Computed values

amorphous ZrO<sub>2</sub>/crystalline NbOs interface | DFT (r2SCAN) (remark: a learned potential made the glass) | work function of the parted electrode 4.285 eV | unrelaxed work of separation 3.702 J/m²
amorphous HfSiO<sub>4</sub>/Hf<sub>3</sub>Y interface | DFT (r2SCAN) (remark: a learned potential made the glass) | work function of the parted electrode 2.863 eV | unrelaxed work of separation 3.382 J/m²
amorphous HfSiO<sub>4</sub>/crystalline OsRh interface, with 7 O/nm² at the interface | DFT (r2SCAN) (remark: a learned potential made the glass) | work function of the parted electrode 6.127 eV | unrelaxed work of separation 0.705 J/m²
amorphous ZrO<sub>2</sub>/crystalline HfV interface, with 2 O/nm² at the interface | DFT (r2SCAN) (remark: a learned potential made the glass) | work function of the parted electrode 3.804 eV | unrelaxed work of separation 4.080 J/m²
largely disordered AgCr on amorphous HfO2 | DFT (r2SCAN) (remark: a learned potential made the glass) | work function of the parted electrode 3.945 eV | unrelaxed work of separation 1.325 J/m²
amorphous Al<sub>2</sub>O<sub>3</sub>/crystalline MoTaC<sub>2</sub> interface, with 2 O/nm² at the interface | DFT (r2SCAN) (remark: a learned potential made the glass) | work function of the parted electrode 5.551 eV | unrelaxed work of separation 2.326 J/m²
amorphous HfO<sub>2</sub>/crystalline W<sub>3</sub>MoN<sub>4</sub> interface, with 4.5 O/nm² at the interface | DFT (r2SCAN) (remark: a learned potential made the glass) | work function of the parted electrode 5.913 eV
amorphous HfO<sub>2</sub>/crystalline TaN interface, with 4.5 O/nm² at the interface | DFT (r2SCAN) (remark: a learned potential made the glass) | work function of the parted electrode 6.419 eV
amorphous HfO<sub>2</sub>/FeSi interface | DFT (r2SCAN) (remark: a learned potential made the glass) | work function of the parted electrode 4.630 eV | unrelaxed work of separation 1.521 J/m²
amorphous ZrO<sub>2</sub>/crystalline Ti<sub>3</sub>ZrN<sub>4</sub> interface, with 4.5 O/nm² at the interface | DFT (r2SCAN) (remark: a learned potential made the glass) | work function of the parted electrode 5.611 eV
crystalline HfWC2 on amorphous ZrO2 with 4.5 O/nm² between them | DFT (r2SCAN) (remark: a learned potential made the glass) | work function of the parted electrode 5.184 eV
amorphous HfO<sub>2</sub>/largely disordered PtY interface, with 7 O/nm² at the interface | DFT (r2SCAN) (remark: a learned potential made the glass) | work function of the parted electrode 3.699 eV
amorphous ZrO<sub>2</sub>/AlGa interface | DFT (r2SCAN) (remark: a learned potential made the glass) | work function of the parted electrode 4.143 eV | unrelaxed work of separation 1.737 J/m²
crystalline WZr on amorphous HfO2 with 7 O/nm² between them | DFT (r2SCAN) (remark: a learned potential made the glass) | work function of the parted electrode 3.723 eV | unrelaxed work of separation 3.043 J/m²
amorphous ZrO<sub>2</sub>/crystalline Hf<sub>3</sub>Ta interface, with 4.5 O/nm² at the interface | DFT (r2SCAN) (remark: a learned potential made the glass) | work function of the parted electrode 3.968 eV | unrelaxed work of separation 3.390 J/m²
largely disordered CrZr on amorphous HfO2 with 4.5 O/nm² between them | DFT (r2SCAN) (remark: a learned potential made the glass) | work function of the parted electrode 3.661 eV